First-principles data

compound & symmetry & case & functional & remark & result \\
\hline
monoclinic CdAs$_{4}$ & P2$_{1}$/c & substitutional germanium on the arsenic site (4-fold site), 1 in 24 & DFT (r2SCAN) & - & substitution energy 0.59 eV \\
(11$\bar{2}$0) rhombohedral IrCo$_{2}$NiGa$_{4}$ surface & R$\bar{3}$m & 8.2 Å film & hybrid DFT (HSE06) & doubtful: it includes the strain energy of another functional's geometry & surface energy σ 1.26 J/m^2 \\
(1 0 1) tetragonal Ba$_{8}$Ca surface & I4/mmm & 11.2 Å film & MS-B86bl & doubtful: it includes the strain energy of another functional's geometry & surface energy σ 0.35 J/m^2 \\
CoAg3Zn4 & P4/mmm & (110) surface, 8.0 Å film & DFT (r2SCAN) & doubtful & spin polarization P close to the Fermi level -10.16 % \\
RbBeI3 & C2/m & - & PET-OMAD-S (machine-learned potential) & - & lowest q = 0 optical phonon frequency ν$_{opt}$ (minus sign if imaginary) 17.75 1/cm \\
NiAgCu2 & P4/mmm & - & r²SCAN+rVV10 & - & electronic density of states near the Fermi level (within about 0.4 eV) 0.647 states/eV per atom \\
(1 0 0) tetragonal Rh$_{3}$CuGa$_{4}$ surface & I4/mmm & 8.0 Å film & hybrid DFT (HSE06) & doubtful: it includes the strain energy of another functional's geometry & surface energy σ 1.38 J/m^2 \\
orthorhombic Hf$_{2}$TiVO$_{8}$ & Pmmm & neutral vacancy on the oxygen sublattice (next to 2 Hf and 1 V), 36-atom cell & r²SCAN+D3(BJ)-ATM & - & net spin magnetization integrated over the cell 5 μB; largest atomic spin magnetic moment 1.413 μB \\